{"formula": "Ti at the Σ5 CSL twist boundary on the (001) plane of fcc Cu", "case": "solute coverage 1.56 atoms/nm²", "xc": "DFT-r2SCAN", "remark": "this method missed its lab check", "segregation energy from its most stable site in bulk Cu (negative if bound) (most stable site) [eV]": -0.30}
{"formula": "N diffusion along the coincidence interface of Cu(111) with N-terminated WC-type TaN(0001)", "case": "4:3 lattice match, 30° rotation, strains of -0.6% and -0.6% in TaN", "xc": "DFT-PBEsol", "remark": "the same calculation in r2SCAN missed its lab check; an idealized interface", "segregation energy from its most stable site in bulk Cu (negative if bound) [eV]": -0.03}
{"formula": "interfacial diffusion of O at the Cu(111)/β-Si₃N₄(0001) coincidence interface", "case": "9:1 lattice match, 0° rotation, strains of -0.3% and -0.3% in Si₃N₄", "xc": "RPBE", "remark": "the same calculation in r2SCAN missed its lab check; an idealized interface", "segregation energy from its most stable site in bulk Cu (negative if bound) [eV]": -2.86}